dried amorphous SiO2 with 1.4 × 10¹⁴ free OH/cm² and strained, exposed surface Si, butanethiol adsorbed, supercell area 1.45 nm², p_gas = 10 Pa; transition-state theory on rev-vdW-DF2//r2SCAN+rVV10 (remark: not checked against measurements; one patch of a glass that a learned potential made; the slab has a lower form); log₁₀ of the equilibrium fractional surface coverage of the undissociated molecule at 250 °C, reactions excluded: -4.1